First-principles data

1. alpha-quartz SiO2 (space group P3_221), iridium interstitial, charge 0, spin 1/2, about C1 symmetry, nucleus: O with 2 Si at 1.61 to 1.62 Å, 3.37 Å from the atom with the most spin: HSE06 ¹⁷O Fermi contact term -2.82 MHz, anisotropic part b of the ¹⁷O hyperfine interaction (A∥ = a_iso + 2b) -1.25 MHz, CQ(¹⁷O) -5.49 MHz, EFG asymmetry (Vxx − Vyy)/Vzz 0.17, site spin magnetisation (Voronoi-cell integration) 0.011 electrons, PAW-sphere p spin population of the atom 0.004 electrons
2. orthorhombic HfO2 (space group Pca2_1), complex of carbon on the oxygen site and an oxygen monovacancy, charge +1, spin 1/2, on the O site with 4 Hf at a mean 2.18 Å and the O site with 4 Hf at a mean 2.18 Å, about C1 symmetry, nucleus: O with 3 Hf at 2.03 to 2.13 Å, 2.78 Å from the atom with the most spin: HSE06 (remark: this charge is never the stable one; the electron may be partly the host's own) ¹⁷O Fermi contact term -12.9 MHz, anisotropic part b of the ¹⁷O hyperfine interaction (A∥ = a_iso + 2b) -6.53 MHz, CQ(¹⁷O) 1.62 MHz, EFG asymmetry (Vxx − Vyy)/Vzz 0.38, site spin magnetisation (Voronoi-cell integration) 0.043 electrons, integrated s spin density inside the atomic PAW sphere 0.002 electrons
3. monoclinic ZrO2, complex of fluorine on the oxygen site and magnesium on the zirconium site, charge 0, spin 1/2, on the O site with 3 Zr at a mean 2.09 Å, about C1 symmetry, nucleus: O with 3 Zr at 2.03 to 2.18 Å, 2.91 Å from the atom with the most spin: DD-PBE0 on HSE06 geometries (remark: this charge is never the stable one) ¹⁷O Fermi contact term -3.97 MHz, anisotropic part b of the ¹⁷O hyperfine interaction (A∥ = a_iso + 2b) -5.05 MHz, CQ(¹⁷O) -0.93 MHz, site spin magnetisation (Voronoi-cell integration) 0.028 electrons
4. α-Al2O3 (space group R-3c), Ga on Al's site next to Ga on Al's site, charge -1, spin 1/2, about C1 symmetry, nucleus: O with 3 Al at 1.81 to 1.92 Å and 1 Ga at 1.98 Å, 1.98 Å from the atom with the most spin: r2SCAN on HSE06 geometries (remark: this charge is never the stable one; in a test radical the isotropic part was over 25% off the all-electron value) ¹⁷O Fermi contact term -159 MHz, anisotropic part b of the ¹⁷O hyperfine interaction (A∥ = a_iso + 2b) -14.9 MHz
5. HfZrO4 (space group Pc), complex of nitrogen on the oxygen site and silicon on the hafnium site, polar orthorhombic phase, Hf and Zr in alternate (001) planes, charge 0, spin 1/2, on the O site with 2 Hf and 1 Zr at a mean 2.11 Å, about C1 symmetry, nucleus: O with 1 Si at 1.72 Å, 1 Hf at 2.18 Å and 1 Zr at 2.52 Å, 2.4 Å from the atom with the most spin: PBEsol on HSE06 geometries (remark: this charge is never the stable one) ¹⁷O Fermi contact term -27.7 MHz, anisotropic part b of the ¹⁷O hyperfine interaction (A∥ = a_iso + 2b) -16.9 MHz, CQ(¹⁷O) -3.35 MHz, site spin magnetisation (Voronoi-cell integration) 0.103 electrons
6. β-Ga2O3 (space group C2/m), Fe on Ga's site next to Hf on Ga's site, charge +1, spin 5/2, on the Ga site with 6 O at a mean 2.00 Å and the Ga site with 6 O at a mean 2.00 Å, about C1 symmetry, nucleus: O with 2 Ga at 1.84 Å and 1 Fe at 1.96 Å, 1.96 Å from the atom with the most spin: DD-PBE0 on HSE06 geometries ¹⁷O Fermi contact term -15.6 MHz, anisotropic part b of the ¹⁷O hyperfine interaction (A∥ = a_iso + 2b) -1.85 MHz, CQ(¹⁷O) 5.99 MHz, site spin magnetisation (Voronoi-cell integration) 0.110 electrons
7. HfSiO4 (space group I41/amd), F on O's site next to a vacancy of O, charge -2, spin 1/2, about Cs symmetry, nucleus: O with 1 Si at 1.75 Å and 2 Hf at 2.08 to 2.20 Å, 3.91 Å from the atom with the most spin, mean of 2 alike: HSE06 ¹⁷O Fermi contact term -22.2 MHz, anisotropic part b of the ¹⁷O hyperfine interaction (A∥ = a_iso + 2b) -1.58 MHz, site spin magnetisation (Voronoi-cell integration) 0.014 electrons, integrated s spin density inside the atomic PAW sphere 0.002 electrons, PAW-sphere p spin population of the atom 0.005 electrons
8. rocksalt MgO, copper on the magnesium site, charge +1, spin 1, about Oh symmetry, nucleus: O with 1 Cu at 2.03 Å and 5 Mg at 2.11 to 2.21 Å, 2.03 Å from the atom with the most spin, mean of 6 alike: PBEsol on HSE06 geometries ¹⁷O Fermi contact term -17.9 MHz, anisotropic part b of the ¹⁷O hyperfine interaction (A∥ = a_iso + 2b) -13.4 MHz, CQ(¹⁷O) -4.36 MHz, site spin magnetisation (Voronoi-cell integration) 0.160 electrons
9. tetragonal SrTiO3, nickel on the titanium site, charge -1, spin 1/2, about C1 symmetry, nucleus: O with 1 Ni at 1.91 Å, 1 Ti at 1.99 Å and 4 Sr at 2.62 to 2.80 Å, 1.91 Å from the atom with the most spin: HSE06 (remark: some of the distortion may be the host's own) ¹⁷O Fermi contact term -10.9 MHz, anisotropic part b of the ¹⁷O hyperfine interaction (A∥ = a_iso + 2b) 3.57 MHz, CQ(¹⁷O) -6.31 MHz, EFG asymmetry (Vxx − Vyy)/Vzz 0.05, site spin magnetisation (Voronoi-cell integration) -0.031 electrons, integrated s spin density inside the atomic PAW sphere 0.001 electrons
10. argutite (GeO2), iron on the germanium site, charge -1, spin 5/2, about D2h symmetry, nucleus: O with 2 Ge at 1.83 Å and 1 Fe at 1.99 Å, 1.99 Å from the atom with the most spin, mean of 2 alike: HSE06 ¹⁷O Fermi contact term -16.1 MHz, anisotropic part b of the ¹⁷O hyperfine interaction (A∥ = a_iso + 2b) -2.26 MHz, CQ(¹⁷O) 6.88 MHz, EFG asymmetry (Vxx − Vyy)/Vzz 0.51, site spin magnetisation (Voronoi-cell integration) 0.082 electrons, integrated s spin density inside the atomic PAW sphere 0.009 electrons